Simulation summary

crystal; symmetry; system; functional; remark; formation energy [eV]
niobium titanium carbide (Nb₅TiC₆); C2/m; V_C⁰ defect (site 2 of 2), relative to the pure elements, supercell of 36 atoms; PET-MAD-S 1.6 (machine-learned potential); -; 0.44
Pd-Ni-Sn compound PdNi₂Sn₄; R-3m; V_Sn⁰ defect (10-fold site), relative to the pure elements, supercell of 28 atoms; GGA-PBEsol; -; 1.65
Ta-W-Mo compound TaW₂Mo₃; P4/mmm; W_Ta⁰ defect, relative to the pure elements, supercell of 24 atoms; GGA-PBEsol; -; 0.47
Ta-Ir-Cu compound TaIrCu₄; F-43m; V_Ta⁰ defect, relative to the pure elements, supercell of 24 atoms; r²SCAN; -; 3.94
hafnium titanium vanadium oxide (Hf₂TiVO₈); Pmmm; Vac_O⁰ defect (next to 1 Hf and 2 Ti), relative to the pure elements, supercell of 36 atoms; GGA-PBEsol; -; 4.43
Sc₆SbAs₃S₂; P-1; As_Sc⁰ defect (next to 3 As and 3 S), relative to the pure elements, supercell of 36 atoms; PET-MAD-S 1.6 (machine-learned potential); -; 4.19
Ba-Al-Sn compound BaAl₂Sn₂; I4/mmm; V_Al⁰ defect, relative to the pure elements, supercell of 25 atoms; GGA-PBEsol; -; 0.00
Ba-Sr-Ag-Zn compound Ba₃Sr₃AgZn₂; P31m; Bᵢ⁰ defect, relative to the pure elements, supercell of 27 atoms; GGA-PBEsol; -; 1.08
indium aluminum antimonide (InAlSb₂); Pm; Alᵢ⁰ defect, relative to the pure elements, supercell of 48 atoms; LDA; doubtful; 1.89
silver gold indium antimonide (AgAu₂InSb₂); P-4m2; V_In⁰ defect, relative to the pure elements, supercell of 24 atoms; GGA-PBEsol; -; 0.21
MnIr3; I4/mmm; neutral Mn vacancy, 32-atom cell, Mn-rich; r²SCAN; -; 2.72
Mo-Pt-Ni compound MoPt₃Ni₃; P6₃/m; V_Mo⁰ defect, relative to the pure elements, supercell of 28 atoms; GGA-PBEsol; -; 2.47
Zr-Ti-Au compound ZrTiAu₆; C2/m; Ti_Au⁰ defect (next to 8 Au, 2 Ti and 2 Zr), relative to the pure elements, supercell of 32 atoms; GGA-PBEsol; -; 0.12
tantalum molybdenum vanadium selenide (Ta₃MoVSe₁₀); R3m; Vac_Se⁰ defect (site 2 of 10), relative to the pure elements, supercell of 45 atoms; r2SCAN+rVV10; -; 1.17
magnesium cadmium zinc oxide (MgCdZn₂O₄); R3m; Cd_Mg⁰ defect, relative to the pure elements, supercell of 32 atoms; r²SCAN; -; 3.64
iron aluminum germanide (Fe₆AlGe); P-6m2; V_Fe⁰ defect (site 1 of 2), relative to the pure elements, supercell of 24 atoms; SevenNet-0 (machine-learned potential); -; 1.05
Sr-Mg-Cu compound SrMg₃Cu; P2₁/m; V_Cu⁰ defect, relative to the pure elements, supercell of 60 atoms; GGA-PBEsol; -; 0.45
barium strontium telluride (BaSrTe₂); R3m; Ba_Sr⁰ defect, relative to the pure elements, supercell of 28 atoms; HSE06; doubtful: it includes the strain energy of another functional's geometry; -0.14
Y-Ir-Zn compound YIrZn₄; F-43m; Y_Zn⁰ defect, relative to the pure elements, supercell of 24 atoms; SevenNet-l3i5 (machine-learned potential); -; 1.42
Mg-Y-Ag compound Mg₈YAg₄; C2/m; V_Ag⁰ defect, relative to the pure elements, supercell of 26 atoms; HSE06; doubtful: it includes the strain energy of another functional's geometry; 1.30
Ga5AlAs2Sb4; Cm; neutral Sb-on-As antisite (next to 2 Al and 2 Ga), 36-atom cell, from the pure elements; SevenNet-l3i5 (machine-learned potential); -; 0.47
Au-Ag-In compound AuAgIn; P3m1; V_Au⁰ defect (site 4 of 4), relative to the pure elements, supercell of 48 atoms; r²SCAN; -; 0.37
BaPt2As2; I4/mmm; neutral Ba vacancy, 30-atom cell, from the pure elements; PET-OMAD-S (machine-learned potential); -; 3.96
Sn₂Ge₃Te₅; Cm; Teᵢ⁰ defect, relative to the pure elements, supercell of 40 atoms; r²SCAN; -; 2.58